Within RPBE ΔSCF on r2SCAN+rVV10 geometries, a surface Co atom (bonded to 9 Co, and to O and C of the adsorbate; 0.1 Å above the adsorbate-free surface's top heavy atom; one of 2 alike) beside reacted W(CO)6 (split into C5O5W (on Co) and CO (on Co)) on clean Co(0001) (surface coverage 1.19 nm⁻²) (remark: its lab check passed, but had no case like this; its calibration, in a metal, may not carry over; other products may be lower; about the mean of a spin-split line) is found to have a Co 2p3/2 core-level binding energy relative to EF (calibrated against one experimental peak) of 778.08 eV.